Calculated properties

Task: estimate the r2SCAN result for RbLi3GeO4 (P-1).
Answer: energy of formation -2.0 eV per atom

Q: What does r2SCAN give for Y3Mg2N4Cl (R-3m)?
A: The energy of formation is -1.7 eV per atom.